DFT results

- diamond cubic silicon, substitutional B paired with interstitial H, charge 0, C3v symmetry, local vibrational mode: the highest of 3, an asymmetric B-H-Si stretch: PBEsol at r2SCAN's lattice (remark: rough, as the stretch pulls hard on its neighbours) harmonic mode frequency ω (64-site supercell, Brillouin zone sampled at one point) 1975 cm⁻¹